crystal  space group  system  observed  theory  remark  result
trigonal Zr3S3SeTe2  P31m  -  -  r²SCAN+D3(BJ)  -  ΔE_f -1.5 eV atom⁻¹
triclinic MgAgGaSe2S  P1  -  -  DD-PBE0  -  calculated VBM–CBM gap 1.7 eV
hexagonal tin lead silicide Sn2PbSi  P-6m2  -3% uniaxial strain along [0001]  -  HSE  -  strain energy 8.725 meV/atom; uniaxial normal stress (compression negative) -2.880 GPa
cubic intermetallic TaHfWMo  F-43m  -  -  r²SCAN  -  ΔE_f 0.0 eV atom⁻¹
Ti2RuMoN4  P-6m2  -  -  optB88-vdW  doubtful: it includes the strain energy of another functional's geometry  ΔE_f -0.9 eV atom⁻¹
Ag2CdSnSTe3  Cm  -3% uniaxial strain along [010]  -  r²SCAN+rVV10  -  strain energy 3.470 meV/atom; uniaxial normal stress (compression negative) -1.185 GPa
B7N4P3  I-4m2  -  -  GW (G₀W₀@r²SCAN)  -  calculated smallest valence-to-conduction band gap at the same k-point 1.831 eV
tetragonal intermetallic ScZrGa  I4mm  -  -  r²SCAN  -  density of states within about 0.2 eV of the Fermi energy 0.662 states/eV per atom; mean Fermi speed 3.600 10⁵ m/s; Hill shear modulus 42.92 GPa; VRH Young's modulus 111.2 GPa; c11 147.0 GPa; c12 43.14 GPa
chalcopyrite ZnSnN2  I-42d  -  -  mTASK  -  calculated smallest valence-to-conduction band gap at the same k-point 0.813 eV
Ba2LuNbO6  Fm-3m  -  -  HSE  -  ΔE_f -3.2 eV atom⁻¹
orthorhombic lanthanum aluminum oxide LaAlO3  Imma  on the lattice of YAlO3  unstrained LaAlO3 (perovskite, R-3c): static permittivity 23.4 (at microwave frequency)  GGA-PBEsol  -  ε_s 22
orthorhombic Sr2Ni2Si5Ge  Amm2  at 6 GPa  -  r²SCAN  -  a 5.807 angstrom; cell length b 5.818 angstrom; unit-cell edge length c 9.699 angstrom; D_calc 5.125 g/cc; average nearest-neighbor distance 2.445 angstrom; distance from silicon to the closest atom in its first coordination shell 2.277 angstrom
rhombohedral mercury magnesium sulfide Hg2Mg3S5  R3m  -  -  HSE  -  CBM effective mass 0.19 m_e
Y2Pt3CuAl2  P3m1  -  -  LDA  -  cell volume per atom 18 Å^3/atom
rhombohedral copper tin bromide Cu2SnBr6  R-3  at 4 GPa  -  rVV10  -  cell volume per atom 24 Å^3/atom
InGa2N2As  Cm  -  -  LAK  doubtful: it includes the strain energy of another functional's geometry  energy relative to the composition-weighted average of In3N2As and Ga3N2As in their Imm2 forms -1.386 meV/atom